First-principles data

crystal & symmetry & theory & energy by which the lowest direct gap exceeds the band gap with the DD-r2SCANH functional [eV] \\
\hline
monoclinic In2Ge2O7 (indium germanate) & P21/c & DD-r2SCANH with spin-orbit coupling & 0.05 \\
Pb3TiO5 & P21 & DD-r2SCANH with spin-orbit coupling & 0.26 \\
CsSb3O8 & C2/c & DD-r2SCANH with spin-orbit coupling & 0.00 \\
monoclinic ThCu2K2Te4 & C2/m & DD-r2SCANH with spin-orbit coupling & 0.00 \\
orthorhombic MgSiAsP & I212121 & DD-r2SCANH with spin-orbit coupling & 0.00 \\
orthorhombic NaCN2H (sodium hydrogen cyanamide) & Pbcm & DD-r2SCANH & 0.00 \\
SrCu2O2 & I41/amd & DD-r2SCANH with spin-orbit coupling & 0.00 \\
monoclinic AlSrSiN3 & Cc & DD-r2SCANH with spin-orbit coupling & 0.10 \\
orthorhombic AlSr3Sb3 & Cmce & DD-r2SCANH with spin-orbit coupling & 0.00 \\
orthorhombic VAgCs2S4 & Fddd & DD-r2SCANH with spin-orbit coupling & 0.19 \\
orthorhombic Zn2BaO3 & Cmc21 & DD-r2SCANH with spin-orbit coupling & 0.00 \\
GaP (gallium(III) phosphide) & - & DD-r2SCANH with spin-orbit coupling & 0.67 \\